Simulation summary

Q: What does LAK on r2SCAN geometries give for an O atom (neighbours Ga at 1.78 Å (which has 3 O), Ga at 1.89 Å (6 O), Zn at 1.95 Å (4 O); 3.06 Å from the defect) at an O vacancy (charge +1; the missing O was bonded to 2 Ga and 1 Zn; nearest metals Ga at 1.7 Å, Ga at 1.8 Å, Zn at 2.0 Å, In at 3.7 Å and Zn at 3.8 Å) in amorphous form of InGaZnO4 (remark: a learned potential made the glass; this form is never the stable one in HSE06)?
A: The local s spin magnetization inside the PAW sphere is 0.004 electrons and the p contribution to the atom's net spin in its projector augmented-wave (PAW) sphere is 0.050 electrons.